Calculated properties

r²SCAN+rVV10 predicts that H2 adsorbed on methylated amorphous SiO2 (a model of SiOCH), with 2.8 Si-CH3 and 1.4 OH per nm², carrying the product of O-H* + Ru(C6H6)(chd) → O-Ru(C6H6)(chd·H)* (1.45 nm² cell) (remark: one patch of a glass that a learned potential made; the slab may have a lower form) has a shortest H(molecule)–H(surface) distance of 2.45 Å and a sum of the Bader net atomic charges over the adsorbed molecule of 0.00 e.
r²SCAN+rVV10 predicts that tetrakis(dimethylamido)hafnium adsorbed on a full inhibitor layer of hexamethyldisilazane (bound by SiMe3(NHSiMe3) + H* → SiC3H9* + SiC3H11N; 2.5 per nm²) on a-HfO2 slab with 6.7 surface OH per nm² (1.19 nm² cell) (remark: one patch of a glass that a learned potential made) has a shortest H(molecule)–H(surface) distance of 2.01 Å, a vertical distance of the precursor's Hf above the undisturbed layer's highest heavy atom of 1.1 Å and a sum of the Bader net atomic charges over the adsorbed molecule of 0.01 e.
r²SCAN+rVV10 predicts that (dimethylamino)trimethylsilane adsorbed on Si(110), with one H on each top Si atom (1.25 nm² cell) has a shortest H(molecule)–H(surface) distance of 2.29 Å.
r²SCAN+rVV10 gives bis(cyclopentadienyl)dihydridomolybdenum adsorbed on AlN(0001) with 0.75 ML NH2 + 0.25 ML NH3 on the surface Al atoms (1.00 nm² cell) (remark: the polar slab has an unscreened field) a shortest H(molecule)–H(surface) distance of 2.23 Å and a sum of the Bader net atomic charges over the adsorbed molecule of 0.01 e.